First-principles data

Task: estimate the r²SCAN0 result for MgGa2GeN4 (Pm) (on the lattice of MgAl2GeN4).
Answer: calculated band gap 4.27 eV

Q: What does r2SCAN give for PtTa (P4/mmm)?
A: The lattice constant a is 2.802 Å, the lattice constant c is 4.104 Å, the density is 19.37 g/cm³, the mean distance to the nearest neighbour is 2.802 Å and the shortest distance from Pt to another atom is 2.802 Å.

Q: What does MACE-MPA-0 (machine-learned potential) give for MgSr2BN3 (P4/mmm)?
A: The lowest optical phonon at the zone centre (negative if imaginary) is -219.1 cm⁻¹.

Task: estimate the PBEsol result for AlRhW (P3_112).
Answer: density of states within about 0.2 eV of the Fermi level 0.585 states/eV per atom, shear modulus (Hill average) 57.46 GPa, Young's modulus (Hill average) 159.5 GPa, elastic constant C11 323.9 GPa, elastic constant C12 209.2 GPa and elastic constant C13 158.4 GPa

Task: estimate the PET-OMat-S (machine-learned potential) result for epsilon1-Cu3Ge (Pmmn) (+1.5% biaxial strain in the (001) plane, other dimensions held).
Answer: lowest optical phonon at the zone centre (negative if imaginary) 94.61 cm⁻¹

Task: estimate the vdW-DF3-opt2 result for Al2Sr3O6 (I4/mmm) (under 6 GPa).
Answer: volume 12.4 Å³/atom

Task: estimate the PBEsol result for La2CaSiO6 (R-3).
Answer: volume 12.2 Å³/atom

Task: estimate the r2SCAN result for Ti3Pt2Al (P4/mmm).
Answer: density 9.993 g/cm³, mean distance to the nearest neighbour 2.777 Å, lattice constant a 2.814 Å, lattice constant c 11.77 Å and mean distance from the Al site to its 12 nearest neighbours 2.834 Å

Q: What does HSE06+BSE give for Ruddlesden-Popper ZrBa2O4?
A: The refractive index at 589 nm with excitons is 2.173.

Task: estimate the r²SCAN+D3(BJ)-ATM result for AgRhCa2N (P4/mmm).
Answer: formation energy -0.63 eV/atom

Q: What does r2SCAN give for Hf3PbO8 (P-43m) (remark: without LO-TO splitting)?
A: The highest zone-center phonon frequency is 687 cm-1.

Q: What does PBEsol give for In2TlCsI4 (P2/m) (ε = +1% along [010], all other strain components zero)?
A: The energy relative to the unstrained cell is 0.313 meV/atom and the uniaxial stress, positive in tension is 0.227 GPa.

Q: What does PBEsol give for Pd (Fm-3m) (-0.8% equibiaxial strain in (110))?
A: The electron-phonon coupling constant λ is 0.330 and the electrons' mean free path at 300 K is 7.844 nm.

Q: What does LDA give for Co2GaBiO6 (R3) (remark: not the ground state)?
A: The net magnetic moment is 0.30 μB/atom.

Task: estimate the PET-MAD-S 1.6 (machine-learned potential) result for Sc5Au (C2/m).
Answer: shear modulus (Hill average) 34.00 GPa, Young's modulus (Hill average) 86.29 GPa, Poisson's ratio (Hill average) 0.269, longitudinal speed of sound in a polycrystal 4.630 km/s, transverse speed of sound in a polycrystal 2.602 km/s and elastic Debye temperature 302.1 K

Task: estimate the PBEsol result for SnSi5 (C2/m).
Answer: formation energy 0.07 eV/atom